Simulation summary

formula & case & functional & IAO-derived charge on the zirconium atom [e] & intrinsic atomic orbital charge on the phenolate ligand [e] & mean q$_{IAO}$ per H₂O ligand [e] & average IAO charge per hydroxide ligand [e] & IAO partial charge of the most positively charged hydrogen atom [e] \\
\hline
[Zr(C$_6$H$_5$O)(OH)$_3$(H$_2$O)$_2$] dissolved in water & distorted octahedral, singlet, ligand bound by 1 phenolic O; ligand, in any protonation state: phenolate & ωB97M-V/SMD//B3LYP-D4 with no outer waters & 1.69 & -0.55 & 0.16 & -0.49 & 0.434 \\